First-principles data

SevenNet-l3i5+D3(BJ) (machine-learned potential) gives the (100) surface of Bi2O2Se in C2/c (12.4 Å film) an E_surf of 0.49 J/m2.
r2SCAN+D3(BJ)-ATM predicts that substitutional Ge on the Ga site in LaZn5Ga2 in Immm, No. 71 (site fraction 1/8) has an electronic density of states near the Fermi level (within about 0.4 eV) of 0.248 states/eV per atom.
vdW-DF-C09 predicts that substitutional Zn on the Mo site in scheelite-type SrMoO4 in I41/a, No. 88 (site fraction 1/8) has a total magnetization of the cell of 4 Bohr magnetons and a maximum local spin moment of 0.809 Bohr magnetons.
HSE06 gives the (11-20) surface plane of 1T-PdSe2 (d_slab = 3.8 Å) a calculated bandgap energy of 0.00 eV. Experiment gives bulk PdSe2 (Pbca) a band gap of 0.4 eV (thermal gap).
SOGGA predicts that Ni5GaBi in P4/mmm, No. 123 has an electronic density of states near the Fermi level (within about 0.4 eV) of 0.744 states/eV per atom.
HSE03 gives a neutral missing Ge atom in Ti5Ge2Si in Fmmm, No. 69 (calculated in a cell of 32 atoms) an electronic density of states near the Fermi level (within about 0.4 eV) of 0.884 states/eV per atom.
r2SCAN predicts that the (100) surface plane of Ag2B2SSe3 in C2, No. 5 (d_slab = 9.0 Å) has an electron affinity (EA) of 3.94 eV.
r2SCAN predicts that Sn substituting for Al (next to 6 Al and 6 Cu) in Cu3Al4 in R-3m (25% Sn) has a unit-cell edge length a of 2.942 Å, a length of lattice vector c of 43.16 Å, an average of the 12 shortest interatomic distances from the doping site of 2.879 Å and a relative change in volume per atom of 12.21 %.